Simulation summary

With r2SCAN-D4//ωB97X-D3(BJ), we obtain for the reaction of Ir(C5H7O2)(cod) with BCl3 in the gas phase to give Ir(cod)Cl and BCl2OC(CH3)(CHC(CH3)(O)) (acac: acetylacetonate, cod: 1,5-cyclooctadiene) (remark: not checked against measurements) a transition-state enthalpy at 298 K (relative to the separated reactants, singlet path, step 2 of 2) of -28.3 kJ/mol. Calculations on the gas-phase addition Mo((CH3)3CN)2Cl2 + BH3 → MoH(BH2NC(CH3)3)((CH3)3CN)Cl2 with PW6B95-D3(BJ)//ωB97X-D3(BJ) (remark: not checked against measurements) yield a transition-state enthalpy at 298 K (relative to the separated reactants, singlet path, step 2 of 2) of -94.2 kJ/mol. Calculations on the gas-phase reaction RuCp2 + Si(NH2)(OSiH3)3 → Ru(NH2)Cp + Si(OSiH3)3(cyclo[CHCHCHCHCH]) (second reactant: a molecular model of an amino group on oxide; surface modeled: silicon oxynitride) with PBE0-D3(BJ)//ωB97X-D3(BJ) (remark: not checked against measurements; another of the model's groups binds in the highest saddle, which may lie too low) yield a transition-state enthalpy at 298 K (relative to the separated reactants, singlet path, step 2 of 2) of 241.9 kJ/mol. Calculations on the gas-phase ligand exchange Ru(EtCp)(dmpd) + AlCl3 → Ru(EtCp)Cl + Al(dmpd)Cl2 (dmpd: 2,4-dimethylpentadienyl) with r2SCAN-D4//ωB97X-D3(BJ) (remark: not checked against measurements) yield a transition-state enthalpy at 298 K (relative to the separated reactants, singlet path, step 1 of 2) of -38.6 kJ/mol. Calculations on the gas-phase reaction Ru(C2H5)Cp(CO)2 + Si(O)(OSiH3)2 → Ru(OSi(OSiH3)2(CH2CH3))Cp(CO)2 (second reactant: a molecular model of a silanone, which is an Si=O; surface modeled: silica) with PW6B95-D3(BJ)//ωB97X-D3(BJ) (remark: not checked against measurements) yield a transition-state enthalpy at 298 K (relative to the separated reactants, singlet path, step 2 of 2) of -90.4 kJ/mol. Calculations on Cu(acac)2 + SiCl4 → Cu(acac)Cl + SiCl3OC(CH3)(CHC(CH3)(O)) (gas phase) (acac: acetylacetonate) with PW6B95-D3(BJ)//ωB97X-D3(BJ) (remark: not checked against measurements) yield a transition-state enthalpy at 298 K (relative to the separated reactants, doublet path, step 2 of 2) of 20.9 kJ/mol. Calculations on the gas-phase ligand exchange Pt(CH3)2(cod) + GeH4 → PtH(CH3)(cod) + GeH3CH3 (cod: 1,5-cyclooctadiene) with PBE0-D3(BJ)//ωB97X-D3(BJ) (remark: not checked against measurements) yield a transition-state enthalpy at 298 K (relative to the separated reactants, singlet path, step 1 of 2) of 52.8 kJ/mol. With r2SCAN-D4//ωB97X-D3(BJ), we obtain for the gas-phase ligand exchange TaH3Cp2 + AlCl3 → TaH3CpCl + AlCpCl2 (remark: not checked against measurements) a transition-state enthalpy at 298 K (relative to the separated reactants, singlet path, step 1 of 2) of 75.5 kJ/mol. With PW6B95-D3(BJ)//ωB97X-D3(BJ), we obtain for the gas-phase ligand exchange Ru(MeCp)2 + AlCl3 → Ru(MeCp)Cl + Al(MeCp)Cl2 (remark: not checked against measurements) a transition-state enthalpy at 298 K (relative to the separated reactants, singlet path, step 1 of 2) of 42.0 kJ/mol. With r2SCAN-D4//ωB97X-D3(BJ), we obtain for the ligand-exchange pathway from NbI5 + BCl3 to NbClI4 + BCl2I in the gas phase (remark: not checked against measurements) a transition-state enthalpy at 298 K (relative to the separated reactants, singlet path, step 1 of 2) of 13.8 kJ/mol. Calculations on the ligand-exchange pathway from PtH(CH3)(CO)2 + SiH4 to PtH2(CO)2 + SiH3CH3 in the gas phase with r2SCAN-D4//ωB97X-D3(BJ) (remark: not checked against measurements; DFT didn't confirm the whole path) yield a transition-state enthalpy at 298 K (relative to the separated reactants, singlet path, step 1 of 2) of 60.0 kJ/mol. With r2SCAN-D4//ωB97X-D3(BJ), we obtain for the gas-phase protolysis WH2Cp2 + PH3 → WH2(PH2)Cp + CpH (remark: the same calculation in ωB97M-V missed its lab check on activation energies) a transition-state enthalpy at 298 K (relative to the separated reactants, singlet path, step 2 of 2) of 166.9 kJ/mol. Calculations on the ligand-exchange pathway from WH2(O)F2 + BH3 to WH3(O)F + BH2F in the gas phase with PW6B95-D3(BJ)//ωB97X-D3(BJ) (remark: not checked against measurements) yield a transition-state enthalpy at 298 K (relative to the separated reactants, singlet path, step 2 of 2) of -99.8 kJ/mol. Calculations on the gas-phase oxidative addition Rh(EtCp) + CH4 → RhH(EtCp)(CH3) with PW6B95-D3(BJ)//ωB97X-D3(BJ) (remark: the same calculation in ωB97M-V missed its lab check on activation energies) yield a transition-state enthalpy at 298 K (relative to the separated reactants, singlet path, step 2 of 2) of 7.3 kJ/mol. Calculations on the gas-phase oxidative addition of CH4 to IrCl3 to form IrH(CH3)Cl3 with r2SCAN-D4//ωB97X-D3(BJ) (remark: the same calculation in ωB97M-V missed its lab check on activation energies; part of the path wasn't followed, so the barrier may be higher; strong spin-orbit coupling is left out) yield a transition-state enthalpy at 298 K (relative to the separated reactants, triplet path) of 9.6 kJ/mol. Calculations on the ligand-exchange pathway from NiCl2 + SiH2Cl2 to NiHCl + SiHCl3 in the gas phase with PBE0-D3(BJ)//ωB97X-D3(BJ) (remark: not checked against measurements) yield a transition-state enthalpy at 298 K (relative to the separated reactants, triplet path, step 2 of 2) of 30.7 kJ/mol. With PBE0-D3(BJ)//ωB97X-D3(BJ), we obtain for the gas-phase reaction Ir(acac)(CO)2 + AlH(CH3)2 → IrH(CO)2 + Al(acac)(CH3)2 (acac: acetylacetonate) (remark: not checked against measurements; a lower saddle may exist) a transition-state enthalpy at 298 K (relative to the separated reactants, singlet path, step 1 of 2) of -58.2 kJ/mol. With r2SCAN-D4//ωB97X-D3(BJ), we obtain for the gas-phase ligand exchange NbH3Cp2 + Al(CH3)3 → NbH3(CH3)Cp + Al(CH3)2Cp (remark: not checked against measurements; one step's saddle wasn't found in DFT) a transition-state enthalpy at 298 K (relative to the separated reactants, singlet path, step 1 of 2) of 134.4 kJ/mol. Calculations on the ligand-exchange pathway from IrCl3 + SiH2Cl2 to IrHCl2 + SiHCl3 in the gas phase with CCSD(T)//ωB97X-D3(BJ) (remark: not checked against measurements; strong spin-orbit coupling is left out; its basis overbinds saddles with such heavy atoms, so the barrier is probably too low) yield a transition-state enthalpy at 298 K (relative to the separated reactants, triplet path, step 2 of 2) of -74.5 kJ/mol. With PBE0-D3(BJ)//ωB97X-D3(BJ) (ωB97X-V for some structures), we obtain for the gas-phase ligand exchange RuHF4 + BH3 → RuH2F3 + BH2F (remark: not checked against measurements; a lower saddle may exist) a transition-state enthalpy at 298 K (relative to the separated reactants, quartet path, step 2 of 2) of -34.6 kJ/mol. Calculations on the gas-phase oxidative addition IrCl3 + SiH2Cl2 → IrH(SiHCl2)Cl3 with CCSD(T)//ωB97X-D3(BJ) (remark: the same calculation in ωB97M-V missed its lab check on activation energies; strong spin-orbit coupling is left out; its basis overbinds saddles with such heavy atoms, so the barrier is probably too low) yield a transition-state enthalpy at 298 K (relative to the separated reactants, triplet path, step 2 of 2) of -57.9 kJ/mol. With PW6B95-D3(BJ)//ωB97X-D3(BJ), we obtain for the ligand-exchange pathway from ScBr3 + SiF4 to ScBr2F + SiBrF3 in the gas phase (remark: not checked against measurements; the saddle lies below the separated products; part of the path wasn't followed, so the barrier may be higher) a transition-state enthalpy at 298 K (relative to the separated reactants, singlet path) of 6.4 kJ/mol. With PBE0-D3(BJ)//ωB97X-D3(BJ) (ωB97X-V for some structures), we obtain for the gas-phase oxidative addition Ru(cymene) + HF → RuH(cymene)F (cymene: p-cymene) (remark: the same calculation in ωB97M-V missed its lab check on activation energies; one step's saddle wasn't found in DFT) a transition-state enthalpy at 298 K (relative to the separated reactants, singlet path, step 2 of 2) of 23.0 kJ/mol. Calculations on the gas-phase ligand exchange IrCl(CO)3 + SiH(CH3)3 → IrH(CO)3 + SiCl(CH3)3 with ωB97M-V//ωB97X-D3(BJ) (remark: not checked against measurements) yield a transition-state enthalpy at 298 K (relative to the separated reactants, singlet path, step 1 of 2) of 17.1 kJ/mol. With r2SCAN-D4//ωB97X-D3(BJ), we obtain for the gas-phase ligand exchange SnCl2 + Al(C2H5)3 → Sn(C2H5)Cl + Al(C2H5)2Cl (remark: not checked against measurements) a transition-state enthalpy at 298 K (relative to the separated reactants, singlet path, step 2 of 2) of -70.0 kJ/mol. Calculations on the gas-phase protolysis Pt(CH3)3Cp + HBr → Pt(CH3)2CpBr + CH4 with r2SCAN-D4//ωB97X-D3(BJ) (remark: the same calculation in ωB97M-V missed its lab check on activation energies) yield a transition-state enthalpy at 298 K (relative to the separated reactants, singlet path, step 2 of 2) of 89.3 kJ/mol. Calculations on the reaction of RuHF4 with H2 to form RuH2F3 and HF in the gas phase with CCSD(T)//ωB97X-D3(BJ) (remark: the same calculation in ωB97M-V missed its lab check on activation energies; a lower saddle may exist; one step's saddle wasn't found in DFT; its basis overbinds saddles with such heavy atoms, so the barrier is probably too low) yield a transition-state enthalpy at 298 K (relative to the separated reactants, quartet path, step 1 of 2) of 193.7 kJ/mol. With PW6B95-D3(BJ)//ωB97X-D3(BJ), we obtain for the homogeneous gas-phase addition reaction Ta((CH3)3CN)(N(CH3)2)3 + BCl3 → Ta(BCl2NC(CH3)3)(N(CH3)2)3Cl (remark: not checked against measurements; a lower saddle may exist) a transition-state enthalpy at 298 K (relative to the separated reactants, singlet path, step 2 of 2) of -123.6 kJ/mol. With r2SCAN-D4//ωB97X-D3(BJ), we obtain for the gas-phase ligand exchange NiCp(NO) + Al(CH3)3 → Ni(CH3)(NO) + Al(CH3)2Cp (remark: not checked against measurements; spin-contaminated) a transition-state enthalpy at 298 K (relative to the separated reactants, singlet path, step 1 of 2) of 11.4 kJ/mol. With PBE0-D3(BJ)//ωB97X-D3(BJ), we obtain for the ligand-exchange pathway from HfI4 + TiCl4 to HfClI3 + TiCl3I in the gas phase (remark: not checked against measurements; a lower saddle may exist) a transition-state enthalpy at 298 K (relative to the separated reactants, singlet path, step 1 of 2) of -13.1 kJ/mol. With PBE0-D3(BJ)//ωB97X-D3(BJ), we obtain for the gas-phase conversion of IrCl(CO)3 to Ir(SiHCl2)(CO)3 via silylation by SiH2Cl2 with release of HCl (remark: not checked against measurements) a transition-state enthalpy at 298 K (relative to the separated reactants, singlet path, step 2 of 2) of 33.4 kJ/mol. With ωB97M-V//ωB97X-D3(BJ), we obtain for the gas-phase oxidative addition of Cl2 to RhCl(CO) to form RhCl3(CO) (remark: this method missed its lab check on activation energies; DFT didn't confirm the whole path; spin-contaminated; a lower saddle may exist; part of the path wasn't followed, so the barrier may be higher) a transition-state enthalpy at 298 K (relative to the separated reactants, singlet path) of -48.0 kJ/mol.